Calculated properties

zinc-blende GaSb in F-43m, Pb on Ga's site
functional: r2SCAN+rVV10
Bader charge of the Pb atom in charge state +1: 0.23 e
Bader charge of the Pb atom in charge state 0: 0.28 e